DFT results

Task: estimate the r2SCAN molecular dynamics result for the recoil ejection of NH from the surface of non-crystalline Si2N2O carrying NH2 (1.7 per nm²), OH (3.4 per nm²) and NH (3.4 per nm²) (single trajectory, recoil energy 10.66 eV, whole NH group kicked along the outward surface normal, 2 N–Si bonds to the surface, group's N atom 1.94 Å below the topmost atom, 1.18 nm² cell, 0 K) (remark: a learned potential made the glass).
Answer: m(NH) within the atomic spheres at t = 4.76 fs 0.00 μB, m(NH) within the atomic spheres at t = 10.3 fs 0.00 μB, m(NH) within the atomic spheres at t = 18.48 fs 0.30 μB, m(NH) within the atomic spheres at t = 30.84 fs 1.10 μB, m(NH) within the atomic spheres at t = 44.21 fs 1.19 μB and m(NH) within the atomic spheres at t = 58.4 fs 1.27 μB